Computed values

diamond cubic Si in Fd-3m, Zn on Si's site next to interstitial Co, net spin 1 μB at charge 0 and 2 μB at charge -1
functional: HSE06 hybrid DFT
remark: the spin is unsure
mass-weighted structural difference ΔQ = (Σ m_i ΔR_i²)^½ between charge states 0 and -1: 1.56 amu^½ Å
maximum displacement of any atom between the q = 0 and q = -1 geometries: 0.11 angstrom

the gas-phase ligand exchange TiBr4 + GeH4 → TiHBr3 + GeH3Br
functional: ωB97X-D3(BJ)
entropy of the singlet transition state relative to the separated reactants at 298 K and 1 bar: -125.2 J/(mol K)
zero-point energy of the singlet transition state relative to the separated reactants: 2.8 kJ mol⁻¹

gaseous SiMe2(OH)2, name: dihydroxydimethylsilane
functional: binary-encounter-Bethe (BEB) theory on Hartree-Fock orbitals with an ωB97M-V threshold
remark: this method missed its lab check
maximum total electron-impact ionization cross section: 11.8 Å²

α-cristobalite SiO2(101) with 4.9 single silanols per nm², band of the antisymmetric N-C stretch of CH3 bonded to N (mixed with the rock of CH3 bonded to C; 2 modes per cell) at the reacting site after the step O-H* + Mo(NtBu)2(NMe2)2 → O-Mo(NtBu)2(NMe2)* + HNMe2, 1.6 nm² cell
functional: DFT (PBEsol)
remark: the product may have lower forms
average interatomic distance in the bonds that stretch: 1.449 angstrom

Ir(111) surface with a 1/4 ML (2×2) oxygen overlayer in fcc hollow sites, Cl atom (in Cl4Nb; bonded to Nb, and to Ir of the surface; Cl-Nb 2.52 Å, Cl-surface Ir 2.42 Å; one of 2 alike) of reacted NbCl5 (split into Cl4Nb (on Ir and O) and Cl (on Ir)), areal coverage of 0.98 per square nanometer
functional: PBEsol ΔSCF on r²SCAN+rVV10 geometries
remark: its lab check passed, but had no case like this; other products may be lower
BE(Cl 2p3/2) relative to the Fermi edge with single-line experimental calibration: 198.22 eV

transfer of one hydrogen atom from CH3CH2OH* to the surface, leaving CH3CHOH*, on Mo(110) initially covered with 2.3 EtCp groups/nm², lateral cell area: 1.75 nm²
functional: optB88-vdW//rev-vdW-DF2
remark: the same calculation in rev-vdW-DF2 missed its lab check on clean surfaces' barriers; it binds differently on the clean surface; the clean surface's cell may differ in width
transition-state energy relative to that on the clean surface, both referenced to the gas phase: 0.63 eV

hydroxylated monoclinic HfO2(-111), with 2.3 terminal OH and 2.3 bridging OH per nm², N atom (bonded to 2 C and Mo, and to Hf of the surface; one of 2 alike) of intact adsorbed Mo(NtBu)2(NMe2)2, coverage 0.57 per nm²
functional: r²SCAN ΔSCF on r²SCAN+rVV10 geometries
remark: its lab check passed, but had no case like this
N 1s binding energy (referenced to the vacuum level of the adsorbate-free surface, calibrated to one measured line): 402.79 eV

Ga dangling bond (backed by two As and one O) with added OH near the interface of Al2O3 on cation-terminated In0.5Ga0.5As(001), 0.3 Å into In0.5Ga0.5As from its cation-terminated (001) underside, which forms interface 2 with Al2O3
functional: HISS
remark: one site in one model; the site was built around H, so may be tight; a lower structure may be missing; the passivant also bonds to other atoms; not checked against measurements
binding energy (positive if bound) relative to a free OH radical, charge 0 before and after: 4.52 eV
energy released on binding a free OH radical, E_F at the VBM of In0.5Ga0.5As: 3.12 eV
energy released on binding a free OH radical, Fermi level at the middle of the In0.5Ga0.5As band gap: 3.54 eV
OH dissociation energy to the free OH radical, Fermi level at the conduction-band edge of In0.5Ga0.5As: 3.96 eV